DFT results

| formula | system | theory | remark | log10 of the ZPE-corrected forward rate constant in s⁻¹ at 125 °C | log10 of the ZPE-corrected forward rate constant in s⁻¹ at 400 °C | log10 k_−1 (k_−1 in s⁻¹, reverse step, ZPE-corrected) at 125 °C | log10 k_−1 (k_−1 in s⁻¹, reverse step, ZPE-corrected) at 400 °C |
|---|---|---|---|---|---|---|---|
| normal Si–N bond at the polar-face nitrided SiO2/4H-SiC interfaces | 1.6 Å into the amorphous SiO2 from interface 1, the Si face, (0001), of 4H-SiC against nitrided SiO2, total charge 0, reaction: Si-N + H2 → Si-H + H-N | r²SCAN + transition-state theory with a kT/h prefactor | one path at one site in one model; may include a change elsewhere in the stack; not checked against measurements | -16.2 | -4.1 | -1.9 | 4.4 |